Compound	System	Theory	Remark	net growth per cycle (GPC) of Hf at 300 °C [atoms/nm²]	net growth per cycle (GPC) of Si at 300 °C [atoms/nm²]
thermal ALD of HfSi on Si-terminated HfSi(210) (axes b < c < a) from Hf(N(CH3)2)3Cp, then SiH4, then H2	doses: 10 Pa for 2 s then 100 Pa for 10 s then 100 Pa for 10 s, with 5 s purges	a mean-field microkinetic model on rev-vdW-DF2 (worse than guessing on published processes)	this model missed its lab check; the model has no sink for the precursor's carbon, so any that stays limits growth; no growth of HfSi, with solid Si3N4 favoured; that may be false, as this functional puts deposition too far uphill	0.00	0.00